DFT results

Formula, Symmetry, Functional, Calculated electronic band gap [eV]
rhombohedral ordered AlP0.5As0.5, R3m, PBE0, 2.78